4H-SiC, Ta_C center, Wyckoff 2a site, 4-fold coordinated by Si, mean neighbour distance 1.89 Å / r²SCAN (remark: this charge state isn't settled) / distance between Ta and its nearest neighbor C in the +3 charge state 2.11 Å / Ta displacement from the ideal lattice site, charge state +3 1.37 Å